Computed values

We ran r²SCAN on Mg5AgGa2 in Pbam and found that its bandwidth of hyperbolic dispersion is 0.00 eV and its average interband contribution to Im(ε) in the 800–2500 nm range is 63.

We ran r²SCAN on SrPt2Sn2 in #12 and found that its bandwidth of hyperbolic dispersion is 0.00 eV and its average interband contribution to Im(ε) in the 800–2500 nm range is 28.

When Ca3Mg2Ag in #65 is calculated with r²SCAN, the bandwidth of hyperbolic dispersion is 0.00 eV and the average interband contribution to Im(ε) in the 800–2500 nm range is 9.6.

We ran r²SCAN on Ti6C3O2 in #12 and found that its bandwidth of hyperbolic dispersion is 0.00 eV and its average interband contribution to Im(ε) in the 800–2500 nm range is 45.

When Sr6PdZn5 in #65 is calculated with r²SCAN, the bandwidth of hyperbolic dispersion is 0.00 eV and the average interband contribution to Im(ε) in the 800–2500 nm range is 21.

We ran r²SCAN on MgNi4As2 in #136 and found that its bandwidth of hyperbolic dispersion is 0.00 eV and its average interband contribution to Im(ε) in the 800–2500 nm range is 50.

When HgBi2 in #139 is calculated with r2SCAN+rVV10, the bandwidth of hyperbolic dispersion is 0.00 eV and the average interband contribution to Im(ε) in the 800–2500 nm range is 17.

We ran r²SCAN on Ba3Zn11 in Immm and found that its bandwidth of hyperbolic dispersion is 0.00 eV and its average interband contribution to Im(ε) in the 800–2500 nm range is 35.

We ran r²SCAN on Sc2Rh in #140 and found that its bandwidth of hyperbolic dispersion is 0.00 eV and its average interband contribution to Im(ε) in the 800–2500 nm range is 33.

We ran r²SCAN on Y3Mg9Pd2 in Immm and found that its bandwidth of hyperbolic dispersion is 0.00 eV and its average interband contribution to Im(ε) in the 800–2500 nm range is 42.

When Pr3Ni4Ge4 in #71 is calculated with r²SCAN, the bandwidth of hyperbolic dispersion is 0.00 eV and the average interband contribution to Im(ε) in the 800–2500 nm range is 40.

When Hf2TiRh9 in P4/mmm is calculated with r²SCAN, the bandwidth of hyperbolic dispersion is 0.00 eV and the average interband contribution to Im(ε) in the 800–2500 nm range is 43.

When Y3Pd2Zn3 in #189 is calculated with r²SCAN, the bandwidth of hyperbolic dispersion is 0.00 eV and the average interband contribution to Im(ε) in the 800–2500 nm range is 50.

We ran r²SCAN on Ti2Pd2In in #127 and found that its bandwidth of hyperbolic dispersion is 0.00 eV and its average interband contribution to Im(ε) in the 800–2500 nm range is 38.

We ran r²SCAN on AgZn in #141 and found that its bandwidth of hyperbolic dispersion is 0.00 eV and its average interband contribution to Im(ε) in the 800–2500 nm range is 25.

When Zr3NbPd2 in #123 is calculated with r²SCAN, the bandwidth of hyperbolic dispersion is 0.00 eV and the average interband contribution to Im(ε) in the 800–2500 nm range is 60.